[DFT-HSE06] BaNiSnGe2 (I4mm), Pt substituting for Ni, 1 in 5: substitution energy = -1.3 eV
[DFT-r2SCAN] Y2Rh3PdGa4 (C222), Zr substituting for Y, 1 in 6: substitution energy = 1.2 eV
[PET-OMat-S (machine-learned potential)] Zn₃HgCd₂Se₆ (Cm, No. 8), Cl_Se (next to 1 Cd, 2 Hg and 1 Zn), substitution level 1/18: substitution energy = -0.4 eV
[SevenNet-0+D3(BJ) (machine-learned potential)] double perovskite UMgBa₂O₆, H_O, substitution level 1/18: substitution energy = 4.0 eV
[DFT-r2SCAN] Ag₆SrAs₂ (P4/mmm, No. 123), Zn_Ag (site 1 of 3), substitution level 1/24: substitution energy = 0.0 eV
[DFT-PBEsol] Ti₂HfBa₃O₉ (P3̄m1, No. 164), Ga_Ti, substitution level 1/6: substitution energy = 5.8 eV
[WC] CaSr₃O₄ (Cmmm, No. 65), P_O (next to 2 Ca and 4 Sr), substitution level 1/16 (remark: doubtful: it includes the strain energy of another functional's geometry): substitution energy = 6.6 eV
[DFT-PBEsol] In₂CaTe₄ (Cccm, No. 66), Bi_Te (site 2 of 2), substitution level 1/16: substitution energy = 1.5 eV
[BEEF-vdW] Bi₃IrO₇ (Cmcm, No. 63), N_O (site 2 of 4), substitution level 1/28: substitution energy = 2.4 eV
[SG4] Ti5C4N (R-3m), P substituting for N, 1 in 4 (remark: doubtful: it includes the strain energy of another functional's geometry): substitution energy = 3.2 eV
[DFT-HSE06] Ir₂Nb₂Mg (P4/mbm, No. 127), Hf_Nb, substitution level 1/12: substitution energy = -0.8 eV
[DFT-PBEsol] wurtzite-stannite ZnAg₂GeS₄, Sb_Zn, substitution level 1/4: substitution energy = 2.3 eV
[PET-OMat-S (machine-learned potential)] Ga₄In₃AsSb₆ (Cm, No. 8), S_Sb (site 1 of 6), substitution level 1/18: substitution energy = -0.7 eV
[DFT-HSE06] Ge7Si7C2 (P1), N substituting for C (next to 4 Si), 1 in 4: substitution energy = -1.2 eV
[DFT-HSE06] FeSc₃C₃ (Cmcm, No. 63), Pt_Fe, substitution level 1/4 (remark: doubtful): substitution energy = -0.2 eV
[MACE-MPA-0 (machine-learned potential)] SnGe₅ (P6₃mc, No. 186), As_Ge (site 4 of 5), substitution level 1/40: substitution energy = 0.1 eV
[DFT (LDA)] Mn2Al (I4/mmm), Re substituting for Mn, 1 in 18 (remark: doubtful: it includes the strain energy of another functional's geometry): substitution energy = 0.4 eV
[MS-PBEl] NbTi₂B₄ (Immm, No. 71), Sn_Nb, substitution level 1/5 (remark: doubtful: it includes the strain energy of another functional's geometry): substitution energy = 6.0 eV
[PET-OMAD-S (machine-learned potential)] MoW₃O₁₂ (Pmm2, No. 25), Ta_W (site 2 of 2), substitution level 1/6: substitution energy = -0.9 eV
[DFT-HSE06] aluminium (P4₁32, No. 213), Zn_Al (site 1 of 2), substitution level 1/40 (remark: doubtful: it includes the strain energy of another functional's geometry): substitution energy = 0.2 eV
[SOGGA] MgY2Zn3 (P-3m1), Sr substituting for Y (site 3 of 3), 1 in 12 (remark: doubtful: it includes the strain energy of another functional's geometry): substitution energy = 0.9 eV
[DFT-HSE06] chalcopyrite zinc germanium diarsenide (I4̄2d, No. 122), Ga_Ge, substitution level 1/10 (remark: doubtful: it includes the strain energy of another functional's geometry): substitution energy = 0.1 eV
[HSE06+D3(BJ)] monoclinic diarsenic tritelluride, Y_Te (site 3 of 3), substitution level 1/18 (remark: doubtful: it includes the strain energy of another functional's geometry): substitution energy = -2.1 eV
[DFT-HSE06] PtLa₆Se₅ (C2/m, No. 12), Sr_La (site 1 of 2), substitution level 1/18: substitution energy = 0.4 eV
[SCAN] Cr₂₃C₆ (Fm3̄m, No. 225), Si_C, substitution level 1/6 (remark: doubtful: it includes the strain energy of another functional's geometry): substitution energy = 1.8 eV
[DFT-PBEsol] CaRhN (P4/mmm), Cl substituting for N, 1 in 8 (remark: doubtful: two programs disagree under PBEsol): substitution energy = 0.9 eV
[DFT-PBEsol] titanium monosulphide (P6₃/mmc, No. 194), F_S, substitution level 1/18: substitution energy = 0.2 eV
[DFT-r2SCAN] AgRh₂Ba₄ (I4̄2d, No. 122), In_Ag, substitution level 1/4 (remark: doubtful): substitution energy = 0.1 eV
[PET-MAD-S 1.6 (machine-learned potential)] ZrAu (P4/mmm), Pt substituting for Au, 1 in 16: substitution energy = -0.9 eV
[DFT-PBEsol] Al₄W (P1, No. 1), Bi_W (11-fold site), substitution level 1/6: substitution energy = 3.2 eV
[r2SCAN+rVV10] SnTiPb₂O₆ (R3, No. 146), Al_Pb (site 2 of 2), substitution level 1/8 (remark: doubtful: it includes the strain energy of another functional's geometry): substitution energy = -1.8 eV
[DFT-PBEsol] ScCu2Si (Cmcm), Sb substituting for Si, 1 in 8: substitution energy = 0.5 eV